Q: What does PBEsol give for ordered Mg0.25Cd0.25Zn0.5O (Amm2) (uniaxial [010] strain of -1.6%)?
A: The maximum first-shell Cd–neighbour separation r_max is 2.223 Å and the mean strain normal to the load axis is 0.470 %.

Task: estimate the PBE result for CdSn2O5 (Cmcm) (biaxial ε_∥ = -1.5%, (001) plane).
Answer: maximum first-shell Cd–neighbour separation r_max 2.507 Å and strain along the (001) plane normal 1.396 %

Q: What does PBE give for Ag2Cd (Immm) (biaxial ε_∥ = -1.2%, (001) plane)?
A: The maximum first-shell Cd–neighbour separation r_max is 3.018 Å and the strain along the (001) plane normal is 1.384 %.

Task: estimate the PBEsol result for MgCd2CoO4 (Cm) (-3% uniaxial strain along [001]).
Answer: maximum first-shell Cd–neighbour separation r_max 2.240 Å and mean strain normal to the load axis 1.327 %

Q: What does PBE give for ordered CdS0.75Se0.25 (Amm2) (uniaxial [010] strain of +1.5%)?
A: The maximum first-shell Cd–neighbour separation r_max is 2.668 Å and the mean strain normal to the load axis is -0.516 %.

Q: What does PBEsol give for ordered CdSnS1.5Se0.5 (Cm) (pressure: 4 GPa)?
A: The maximum first-shell Cd–neighbour separation r_max is 2.761 Å and the relative change in volume ΔV/V_0 is -5.404 %.

Task: estimate the PBEsol result for FeCd13 (C2/m) (uniaxial [010] strain of -1.5%).
Answer: maximum first-shell Cd–neighbour separation r_max 3.595 Å and mean strain normal to the load axis 0.602 %

Q: What does rVV10 give for Sn5Cd3O8 (Cm) (biaxial ε_∥ = -1.2%, (001) plane)?
A: The maximum first-shell Cd–neighbour separation r_max is 2.710 Å and the strain along the (001) plane normal is 2.089 %.

Q: What does PBEsol give for Mg2CdO3 (Immm) (biaxial ε_∥ = -1.5%, (001) plane)?
A: The maximum first-shell Cd–neighbour separation r_max is 2.325 Å and the strain along the (001) plane normal is 1.032 %.

Q: What does PBE give for Cd4SSeTe2 (Pm) (at 2 GPa)?
A: The maximum first-shell Cd–neighbour separation r_max is 2.822 Å and the relative change in volume ΔV/V_0 is -4.313 %.

Q: What does PBEsol give for ordered Mg0.125Cd0.125Zn0.75O (Cm) (biaxial ε_∥ = -0.5%, (001) plane)?
A: The maximum first-shell Cd–neighbour separation r_max is 2.169 Å and the strain along the (001) plane normal is 0.587 %.

Q: What does PBEsol give for Ag5CdSn2 (Pmm2)?
A: The maximum first-shell Cd–neighbour separation r_max is 3.148 Å.

Q: What does PBEsol give for CdAgCu (Imma) (-1% biaxial strain in the (010) plane)?
A: The maximum first-shell Cd–neighbour separation r_max is 3.263 Å and the strain along the (010) plane normal is 1.221 %.

Task: estimate the PBEsol result for CdHg2Te3 (Imm2).
Answer: maximum first-shell Cd–neighbour separation r_max 2.815 Å

Task: estimate the PBEsol result for ordered Cd0.25Zn0.75Te (Cm) (biaxial ε_∥ = -0.75%, (001) plane).
Answer: maximum first-shell Cd–neighbour separation r_max 2.786 Å and strain along the (001) plane normal 0.756 %

Task: estimate the PBE+D3(BJ) result for ordered Cd0.5Hg0.5Cl0.75I1.25 (Pmm2) (biaxial ε_∥ = +3%, (001) plane).
Answer: maximum first-shell Cd–neighbour separation r_max 2.822 Å and strain along the (001) plane normal -5.919 %

Task: estimate the PBE result for ordered Mg0.4Cd0.6S0.2Te0.8 (Cm) (uniaxial [010] strain of -1.6%).
Answer: maximum first-shell Cd–neighbour separation r_max 2.867 Å and mean strain normal to the load axis 0.540 %

Task: estimate the PBEsol result for MgCdCu4Si2Se8 (Pm) (-2% biaxial strain in the (001) plane).
Answer: maximum first-shell Cd–neighbour separation r_max 2.637 Å and strain along the (001) plane normal 2.085 %

Q: What does PBEsol give for NaCdSb (Pnma) (biaxial ε_∥ = +1.6%, (001) plane)?
A: The maximum first-shell Cd–neighbour separation r_max is 2.976 Å and the strain along the (001) plane normal is -1.316 %.

Q: What does r²SCAN give for Zn2Cd4SeTe5 (Pmm2)?
A: The maximum first-shell Cd–neighbour separation r_max is 2.825 Å.

Task: estimate the PBEsol result for ordered Mg0.5Cd0.5F2 (Cmmm) (biaxial ε_∥ = -0.5%, (001) plane).
Answer: maximum first-shell Cd–neighbour separation r_max 2.223 Å and strain along the (001) plane normal 0.464 %

Task: estimate the PBE+D3(BJ) result for CdSnO2 (P21/m) (pressure: 6 GPa).
Answer: maximum first-shell Cd–neighbour separation r_max 2.370 Å and relative change in volume ΔV/V_0 -8.343 %

Task: estimate the r²SCAN result for ordered Mg0.75Cd0.125Zn0.125O (P2/m) (biaxial ε_∥ = +1%, (010) plane).
Answer: maximum first-shell Cd–neighbour separation r_max 2.289 Å and strain along the (010) plane normal -0.526 %

Task: estimate the PBEsol result for CdMnSeTe (Cm) (uniaxial [100] strain of +0.75%).
Answer: maximum first-shell Cd–neighbour separation r_max 2.807 Å and mean strain normal to the load axis -0.258 %